Formula & Space group & System & Theory & Remark & Result \\
\hline
Sr3LuScO6 & C2, no. 5 & (110) facet & DFT (r2SCAN) & - & surface energy 0.7 J/m2 \\
Pt5Cu & I4/mmm, no. 139 & (114) facet & DFT (PBEsol) & - & surface energy 2.0 J/m2 \\
Ba3Co4Al17 & Cmmm, no. 65 & - & DFT (r2SCAN) & - & density 4.01 g/cm³; energy above competing phases 30 meV/atom; cohesive energy 3.96 eV/atom; states at Fermi level 0.26 per eV per atom \\
Ti5Ga2 & P2_1/m, no. 11 & (10-1) facet & DFT (PBEsol) & - & surface energy 2.1 J/m2 \\
Ag2MgSiTe4 & I-4 & - & r2SCAN+rVV10 & - & bulk modulus 46 GPa \\
Pb2ZrO4 & P4_2/mbc, no. 135 & - & hybrid DFT (HSE06) & - & calculated least direct gap 3.35 eV \\
CaLaAlO4 & I4mm, no. 107 & - & HSEsol & - & volume 12 Å³/atom \\
Cs3Na2CuAs2 & P6_3/mmc, no. 194 & - & the study of doping limits (r2SCAN+rVV10, against HSE06's band edges) & - & n-type doping limit below the conduction-band bottom -0.05 eV; p-type doping limit above the valence-band top -0.17 eV \\
NiMnO2 & R-3m, no. 166 & - & DFT (r2SCAN) & - & bulk modulus 190 GPa \\
W35C37 & P3m1, no. 156 & (10-10) facet & DFT (r2SCAN) & - & surface energy 3.5 J/m2 \\
KSe2 & I4/mcm, no. 140 & - & r2SCAN+rVV10, with faces that a learned potential relaxed and DFT didn't & - & formation energy of a 5 nm particle, from slabs that a learned potential relaxed and DFT didn't -0.663 eV per atom \\
TlScW2O8 & P2/c & - & DFT (r2SCAN) & - & formation energy -2.5 eV/atom \\
HfV4O12 & R-3, no. 148 & - & hybrid DFT (HSE06) & - & volume 16 Å³/atom \\
ordered GaSe0.5S0.5 & Pmn2_1, no. 31 & - & r2SCAN+rVV10 & - & volume 24 Å³/atom \\
Mg3Be6Ga8Al2N16 & P-3m1, no. 164 & - & a search for surface states (r2SCAN) & - & calculated part of the gap that surface states fill 0.32 eV; calculated reach of filled surface states into the gap 0.00 eV; calculated reach of empty surface states into the gap 0.32 eV \\
MgV2O6 & C2/c, no. 15 & - & DFT (r2SCAN) & - & bulk modulus 60 GPa \\
WZn2Ga & P4/mmm & - & DFT (r2SCAN) & - & volume 14 Å³/atom \\
CaCu2O4 & I4_1/a, no. 88 & - & DFT (r2SCAN) & - & bulk modulus 132 GPa \\
RhSn4 & P3_121, no. 152 & (01-12) facet & DFT (r2SCAN) & - & surface energy 0.7 J/m2 \\
HfNiGe & Pnma, no. 62 & (210) facet, non-spin-polarized & DFT (r2SCAN) & - & work function 4.4 eV \\
Sr3AlO4F & Pnma, no. 62 & (010) facet & band alignment in G0W0 (on r2SCAN's bands) & about 0.4 eV more on a face of like energy & ionisation energy by G0W0 at the most stable face 5.10 eV; electron affinity by G0W0 at the most stable face -1.97 eV \\
Ge2TeSe & C2/m & - & r2SCAN+rVV10 & - & shear modulus 20 GPa; Young's modulus 48 GPa \\
Sr10As2Se7 & C2/m, no. 12 & (31-5) facet & DFT (r2SCAN) & - & surface energy 0.5 J/m2 \\
LiZn2AlS4 & Pc, no. 7 & (010) facet & DFT (r2SCAN) & - & surface energy 0.4 J/m2 \\
Ga4As2O9 & Pbam & - & r2SCAN+rVV10 & - & formation energy -1.9 eV/atom \\
Sr2CuRuO6 & P4/mbm & - & DFT (r2SCAN) & - & net magnetic moment 0.0 μB/atom \\
TaO(AsO4) & Pnma, no. 62 & - & DFT (r2SCAN) & - & density 5.05 g/cm³; energy above competing phases 9 meV/atom; cohesive energy 5.79 eV/atom \\
NaSr2Ir6B6 & Fddd & neutral Sr vacancy, Sr-rich & DFT (r2SCAN) & - & formation energy 3.7 eV \\
NaCuHgHfO4 & P2/m & - & hybrid DFT (HSE06) & - & formation energy -1.8 eV/atom \\
TiW4C5 & P6_3/mmc, no. 194 & - & DFT (r2SCAN) & - & formation energy -0.3 eV/atom \\
Sc6Al4N3 & C2/m, no. 12 & - & DFT (r2SCAN) & - & volume 16 Å³/atom \\
Ba3BeO3(O2) & Pma2, no. 28 & - & a learned potential, on slabs that it relaxed and DFT didn't & - & mean surface energy of the equilibrium shape, from slabs that a learned potential relaxed and DFT didn't 0.71 J/m²; share of the equilibrium shape on its main form of face, from slabs that a learned potential relaxed and DFT didn't 26 %; flatness of the equilibrium shape, from slabs that a learned potential relaxed and DFT didn't 1.35; elongation of the equilibrium shape, from slabs that a learned potential relaxed and DFT didn't 1.06; sphericity of the equilibrium shape, from slabs that a learned potential relaxed and DFT didn't 0.91 \\